Relaxed structures from a DFT study of CHNH adsorbed on Al-terminated D023-ZrAl3(110)

They can include metastable forms and reference structures, such as a clean host or a free molecule. Learned potentials proposed many of the starting structures, and made any amorphous part.

A slab (Al66CH2NZr18), relaxed in rev-vdW-DF2 with the first 48 atoms held:
88
Lattice="12.1265 0 0 -0.2084 12.1247 0 0 0 25" pbc="T T F"
Al 6.063 0 6
Al 0.993 1.01 6
Al 8.05 2.021 6
Al 2.979 3.031 6
Al 10.036 4.042 6
Al 4.966 5.052 6
Al -0.104 6.062 6
Al 6.952 7.073 6
Al 1.882 8.083 6
Al 8.938 9.094 6
Al 3.869 10.104 6
Al 10.925 11.114 6
Al 3.529 0.505 7.417
Zr 10.662 1.439 7.417
Zr 5.437 2.602 7.417
Al 0.444 3.537 7.417
Al 7.502 4.546 7.417
Zr 2.508 5.481 7.417
Zr 9.41 6.644 7.417
Al 4.416 7.579 7.417
Al 11.474 8.588 7.417
Zr 6.481 9.523 7.417
Zr 1.256 10.685 7.417
Al 8.389 11.62 7.417
Al 6.063 0 8.834
Al 0.993 1.01 8.834
Al 8.05 2.021 8.834
Al 2.979 3.031 8.834
Al 10.036 4.042 8.834
Al 4.966 5.052 8.834
Al -0.104 6.062 8.834
Al 6.952 7.073 8.834
Al 1.882 8.083 8.834
Al 8.938 9.094 8.834
Al 3.869 10.104 8.834
Al 10.925 11.114 8.834
Zr 3.451 0.581 10.25
Al 10.584 1.516 10.25
Al 5.515 2.525 10.25
Zr 0.522 3.46 10.25
Zr 7.423 4.623 10.25
Al 2.43 5.558 10.25
Al 9.488 6.567 10.25
Zr 4.495 7.502 10.25
Zr 11.396 8.665 10.25
Al 6.403 9.599 10.25
Al 1.334 10.608 10.25
Zr 8.467 11.543 10.25
Al 6.062 -0.001 11.592
Al 8.057 2.028 11.593
Al 10.029 4.033 11.593
Al -0.104 6.063 11.592
Al 1.889 8.094 11.594
Al 3.857 10.097 11.594
Al 1.006 1.023 11.728
Al 2.973 3.024 11.732
Al 4.979 5.067 11.716
Al 6.937 7.06 11.716
Al 8.945 9.1 11.732
Al 10.912 11.102 11.727
Zr 5.478 2.603 13.039
Zr 2.505 5.522 13.045
Zr 9.409 6.601 13.039
Zr 6.439 9.524 13.045
Zr 10.719 1.383 13.206
Al 0.445 3.626 13.229
Zr 1.208 10.732 13.173
Al 8.299 11.617 13.23
Al 3.576 0.548 13.276
Al 11.431 8.539 13.277
Al 7.449 4.597 13.403
Al 4.466 7.529 13.408
Al 6.05 0.007 14.289
Al 8.051 2.03 14.268
Al 10.026 4.039 14.268
Al 12.014 6.075 14.289
Al 1.879 8.089 14.263
Al 3.862 10.106 14.263
Al 1.219 1.292 14.521
Al 4.987 5.073 14.543
Al 6.931 7.05 14.543
Al 10.646 10.883 14.521
Al 3.057 3.096 14.566
Al 8.874 9.014 14.566
C 11.587 0.529 15.243
N 0.337 11.587 15.181
H 0.671 11.26 16.095
H 11.316 0.795 16.275

A slab (Al66CH2NZr18), relaxed in rev-vdW-DF2 with the first 48 atoms held:
88
Lattice="12.1265 0 0 -0.2084 12.1247 0 0 0 25" pbc="T T F"
Al 6.063 0 6
Al 0.993 1.01 6
Al 8.05 2.021 6
Al 2.979 3.031 6
Al 10.036 4.042 6
Al 4.966 5.052 6
Al -0.104 6.062 6
Al 6.952 7.073 6
Al 1.882 8.083 6
Al 8.938 9.094 6
Al 3.869 10.104 6
Al 10.925 11.114 6
Al 3.529 0.505 7.417
Zr 10.662 1.439 7.417
Zr 5.437 2.602 7.417
Al 0.444 3.537 7.417
Al 7.502 4.546 7.417
Zr 2.508 5.481 7.417
Zr 9.41 6.644 7.417
Al 4.416 7.579 7.417
Al 11.474 8.588 7.417
Zr 6.481 9.523 7.417
Zr 1.256 10.685 7.417
Al 8.389 11.62 7.417
Al 6.063 0 8.834
Al 0.993 1.01 8.834
Al 8.05 2.021 8.834
Al 2.979 3.031 8.834
Al 10.036 4.042 8.834
Al 4.966 5.052 8.834
Al -0.104 6.062 8.834
Al 6.952 7.073 8.834
Al 1.882 8.083 8.834
Al 8.938 9.094 8.834
Al 3.869 10.104 8.834
Al 10.925 11.114 8.834
Zr 3.451 0.581 10.25
Al 10.584 1.516 10.25
Al 5.515 2.525 10.25
Zr 0.522 3.46 10.25
Zr 7.423 4.623 10.25
Al 2.43 5.558 10.25
Al 9.488 6.567 10.25
Zr 4.495 7.502 10.25
Zr 11.396 8.665 10.25
Al 6.403 9.599 10.25
Al 1.334 10.608 10.25
Zr 8.467 11.543 10.25
Al 6.057 0.003 11.585
Al 8.05 2.02 11.582
Al 10.039 4.037 11.584
Al -0.101 6.056 11.585
Al 1.881 8.082 11.582
Al 3.864 10.107 11.584
Al 1.006 1.023 11.727
Al 2.972 3.023 11.709
Al 4.982 5.069 11.726
Al 6.942 7.062 11.718
Al 8.949 9.104 11.719
Al 10.91 11.099 11.724
Zr 10.646 1.44 13.048
Zr 5.453 2.599 13.046
Zr 2.506 5.495 13.046
Zr 9.426 6.627 13.046
Zr 6.464 9.539 13.046
Zr 1.257 10.669 13.047
Al 3.43 0.603 13.363
Al 0.546 3.438 13.366
Al 7.452 4.607 13.409
Al 4.479 7.529 13.409
Al 11.412 8.636 13.406
Al 8.44 11.558 13.406
Al 6.051 0.009 14.237
Al 8.05 2.021 14.226
Al 10.054 4.033 14.236
Al -0.095 6.049 14.237
Al 1.883 8.083 14.226
Al 3.859 10.12 14.236
Al 5.004 5.09 14.536
Al 6.949 7.069 14.524
Al 8.941 9.096 14.524
Al 10.886 11.073 14.533
Al 3.106 3.157 14.636
Al 0.864 0.876 14.667
C 1.578 1.591 16.391
N 2.499 2.528 16.36
H 2.852 2.878 17.259
H 1.255 1.256 17.392

A slab (Al66CH2NZr18), relaxed in rev-vdW-DF2 with the first 48 atoms held:
88
Lattice="12.1265 0 0 -0.2084 12.1247 0 0 0 25" pbc="T T F"
Al 6.063 0 6
Al 0.993 1.01 6
Al 8.05 2.021 6
Al 2.979 3.031 6
Al 10.036 4.042 6
Al 4.966 5.052 6
Al -0.104 6.062 6
Al 6.952 7.073 6
Al 1.882 8.083 6
Al 8.938 9.094 6
Al 3.869 10.104 6
Al 10.925 11.114 6
Al 3.529 0.505 7.417
Zr 10.662 1.439 7.417
Zr 5.437 2.602 7.417
Al 0.444 3.537 7.417
Al 7.502 4.546 7.417
Zr 2.508 5.481 7.417
Zr 9.41 6.644 7.417
Al 4.416 7.579 7.417
Al 11.474 8.588 7.417
Zr 6.481 9.523 7.417
Zr 1.256 10.685 7.417
Al 8.389 11.62 7.417
Al 6.063 0 8.834
Al 0.993 1.01 8.834
Al 8.05 2.021 8.834
Al 2.979 3.031 8.834
Al 10.036 4.042 8.834
Al 4.966 5.052 8.834
Al -0.104 6.062 8.834
Al 6.952 7.073 8.834
Al 1.882 8.083 8.834
Al 8.938 9.094 8.834
Al 3.869 10.104 8.834
Al 10.925 11.114 8.834
Zr 3.451 0.581 10.25
Al 10.584 1.516 10.25
Al 5.515 2.525 10.25
Zr 0.522 3.46 10.25
Zr 7.423 4.623 10.25
Al 2.43 5.558 10.25
Al 9.488 6.567 10.25
Zr 4.495 7.502 10.25
Zr 11.396 8.665 10.25
Al 6.403 9.599 10.25
Al 1.334 10.608 10.25
Zr 8.467 11.543 10.25
Al 6.05 0.004 11.586
Al 8.047 2.023 11.585
Al 10.034 4.043 11.585
Al 12.02 6.071 11.588
Al 1.879 8.095 11.588
Al 3.855 10.101 11.582
Al 2.981 3.031 11.705
Al 4.982 5.069 11.718
Al 6.935 7.052 11.718
Al 8.934 9.09 11.699
Al 1.013 1.018 11.756
Al 10.914 11.094 11.762
Zr 5.467 2.606 13.038
Zr 2.502 5.504 13.04
Zr 9.413 6.62 13.042
Zr 6.451 9.526 13.026
Zr 10.657 1.448 13.059
Zr 1.236 10.714 13.21
Al 3.508 0.594 13.299
Al 0.458 3.57 13.314
Al 11.382 8.637 13.338
Al 8.362 11.594 13.311
Al 7.436 4.615 13.41
Al 4.488 7.507 13.412
Al 8.052 2.027 14.246
Al 10.027 4.038 14.249
Al 1.898 8.073 14.234
Al 3.904 10.091 14.226
Al 6.047 0.005 14.252
Al 12.02 6.094 14.253
Al 2.967 3.029 14.503
Al 4.975 5.055 14.547
Al 6.945 7.067 14.544
Al 8.905 9.097 14.492
Al 0.933 1.229 14.636
Al 10.653 11.152 14.658
N 1.154 11.706 15.505
C 0.208 10.712 15.559
H 2.033 11.545 16.014
H 0.436 9.851 16.2

A slab (Al66CH2NZr18), relaxed in rev-vdW-DF2 with the first 48 atoms held:
88
Lattice="12.1265 0 0 -0.2084 12.1247 0 0 0 25" pbc="T T F"
Al 6.063 0 6
Al 0.993 1.01 6
Al 8.05 2.021 6
Al 2.979 3.031 6
Al 10.036 4.042 6
Al 4.966 5.052 6
Al -0.104 6.062 6
Al 6.952 7.073 6
Al 1.882 8.083 6
Al 8.938 9.094 6
Al 3.869 10.104 6
Al 10.925 11.114 6
Al 3.529 0.505 7.417
Zr 10.662 1.439 7.417
Zr 5.437 2.602 7.417
Al 0.444 3.537 7.417
Al 7.502 4.546 7.417
Zr 2.508 5.481 7.417
Zr 9.41 6.644 7.417
Al 4.416 7.579 7.417
Al 11.474 8.588 7.417
Zr 6.481 9.523 7.417
Zr 1.256 10.685 7.417
Al 8.389 11.62 7.417
Al 6.063 0 8.834
Al 0.993 1.01 8.834
Al 8.05 2.021 8.834
Al 2.979 3.031 8.834
Al 10.036 4.042 8.834
Al 4.966 5.052 8.834
Al -0.104 6.062 8.834
Al 6.952 7.073 8.834
Al 1.882 8.083 8.834
Al 8.938 9.094 8.834
Al 3.869 10.104 8.834
Al 10.925 11.114 8.834
Zr 3.451 0.581 10.25
Al 10.584 1.516 10.25
Al 5.515 2.525 10.25
Zr 0.522 3.46 10.25
Zr 7.423 4.623 10.25
Al 2.43 5.558 10.25
Al 9.488 6.567 10.25
Zr 4.495 7.502 10.25
Zr 11.396 8.665 10.25
Al 6.403 9.599 10.25
Al 1.334 10.608 10.25
Zr 8.467 11.543 10.25
Al 6.064 0 11.579
Al 8.047 2.02 11.579
Al 10.036 4.035 11.571
Al 1.866 8.065 11.627
Al 3.871 10.098 11.579
Al 1.009 1.032 11.715
Al 2.963 3.037 11.736
Al 4.962 5.064 11.734
Al -0.096 6.072 11.652
Al 6.928 7.058 11.711
Al 8.961 9.105 11.711
Al 10.918 11.095 11.713
Zr 10.654 1.421 13.042
Zr 5.451 2.585 13.037
Zr 9.386 6.622 13.03
Zr 6.508 9.535 13.035
Zr 1.276 10.701 13.045
Zr 2.466 5.535 13.174
Al 0.483 3.449 13.331
Al 4.534 7.537 13.308
Al 11.478 8.581 13.346
Al 3.477 0.574 13.395
Al 7.424 4.596 13.379
Al 8.476 11.538 13.427
Al 6.084 0.001 14.23
Al 8.042 2.001 14.231
Al 9.963 3.97 14.213
Al 3.94 10.15 14.225
Al 2.006 8.299 14.293
Al 11.735 5.964 14.36
Al 1.016 1.03 14.544
Al 2.978 2.997 14.543
Al 5.021 5.049 14.537
Al 6.941 7.053 14.539
Al 8.992 9.077 14.539
Al 10.938 11.062 14.542
N 2.144 6.773 15.417
C 1.193 5.802 15.482
H 2.982 6.631 15.999
H 1.377 4.993 16.204

A slab (Al66CH2NZr18), relaxed in rev-vdW-DF2 with the first 48 atoms held:
88
Lattice="12.1265 0 0 -0.2084 12.1247 0 0 0 25" pbc="T T F"
Al 6.063 0 6
Al 0.993 1.01 6
Al 8.05 2.021 6
Al 2.979 3.031 6
Al 10.036 4.042 6
Al 4.966 5.052 6
Al -0.104 6.062 6
Al 6.952 7.073 6
Al 1.882 8.083 6
Al 8.938 9.094 6
Al 3.869 10.104 6
Al 10.925 11.114 6
Al 3.529 0.505 7.417
Zr 10.662 1.439 7.417
Zr 5.437 2.602 7.417
Al 0.444 3.537 7.417
Al 7.502 4.546 7.417
Zr 2.508 5.481 7.417
Zr 9.41 6.644 7.417
Al 4.416 7.579 7.417
Al 11.474 8.588 7.417
Zr 6.481 9.523 7.417
Zr 1.256 10.685 7.417
Al 8.389 11.62 7.417
Al 6.063 0 8.834
Al 0.993 1.01 8.834
Al 8.05 2.021 8.834
Al 2.979 3.031 8.834
Al 10.036 4.042 8.834
Al 4.966 5.052 8.834
Al -0.104 6.062 8.834
Al 6.952 7.073 8.834
Al 1.882 8.083 8.834
Al 8.938 9.094 8.834
Al 3.869 10.104 8.834
Al 10.925 11.114 8.834
Zr 3.451 0.581 10.25
Al 10.584 1.516 10.25
Al 5.515 2.525 10.25
Zr 0.522 3.46 10.25
Zr 7.423 4.623 10.25
Al 2.43 5.558 10.25
Al 9.488 6.567 10.25
Zr 4.495 7.502 10.25
Zr 11.396 8.665 10.25
Al 6.403 9.599 10.25
Al 1.334 10.608 10.25
Zr 8.467 11.543 10.25
Al 8.059 2.019 11.578
Al 10.036 4.053 11.586
Al 12.008 6.059 11.587
Al 1.879 8.081 11.591
Al 3.872 10.116 11.573
Al 5.856 12.11 11.639
Al 1.025 1.015 11.721
Al 2.975 3.003 11.721
Al 4.98 5.05 11.724
Al 6.925 7.06 11.717
Al 10.92 11.114 11.71
Al 8.937 9.134 11.765
Zr 10.695 1.48 13.026
Zr 2.477 5.46 13.042
Zr 5.466 2.56 13.056
Zr 9.373 6.675 13.106
Zr 6.413 9.517 13.114
Zr 1.264 10.662 13.076
Al 8.462 11.637 13.215
Al 7.47 4.538 13.299
Al 3.535 0.497 13.434
Al 0.521 3.473 13.431
Al 4.477 7.419 13.411
Al 11.398 8.666 13.432
Al 8.133 2.062 14.245
Al 10.058 4.066 14.243
Al 12 6.066 14.244
Al 1.865 8.024 14.25
Al 3.828 9.954 14.225
Al 6.235 0.124 14.379
Al 1.022 1.016 14.544
Al 2.986 2.987 14.54
Al 4.961 4.988 14.539
Al 6.943 6.876 14.506
Al 10.867 11.138 14.525
Al 8.802 9.249 14.681
C 5.905 10.514 15.324
N 6.974 9.567 15.433
H 6.715 8.803 16.077
H 5.17 10.403 16.148
